formula  space group  case  expt.  theory  calculated E_gap [eV]
ZrSnS2Se2  P2/m  2D sheet, N = 3 layers  -  DFT (LDA)  0.00
LiMg4B3N6  Im-3m  -  -  rev-vdW-DF2  1.32
TiNbCN  P4/mmm  (110) face, film thickness 8.8 Å  -  DFT-PBEsol  0.00
ordered AlSe0.5S0.5  P63mc  -  -  PBE+D3  1.21
MgSnO3  R32  -  MgSnO3 (phase not stated): optical gap = 3.38 eV (film, direct allowed, spray-deposited from 1:1 Mg:Sn solution, annealed at 500 C, Tauc plot)  DFT-PBEsol  2.08
O1-CoO2  P-3m1  -  -  PBE+D3(BJ)  0.00
HfSnSe4  P2/m  2D sheet, N = 3 layers  -  PBE+D3(BJ)  0.00
ordered Sb2Se0.5Te2.5  C2/m  2D sheet, 1 ML  -  HSE06@PBE  0.95